With GFN1-xTB (tight binding), we obtain for Sn2Si (P3m1, #156) a volume of 29.8 A^3/atom.
Calculations on Ga3PAsBi (Imm2, #44) (in the In3PAsBi lattice) with TPSS (remark: doubtful) yield a near-Fermi-level density of states (DOS, window half-width ≈ 0.2 eV) of 0.098 states/eV per atom.
In experiments on BN (P63/mmc), the band gap is 5.95 eV (hexagonal). With HSE06@PBE, we obtain for h-BN a computed bandgap of 4.84 eV.
With DFT-PBE, we obtain for PtNiGe2 (Pmc21, #26) (under biaxial strain of +1.2% in the (001) plane) a volume of 15.5 A^3/atom.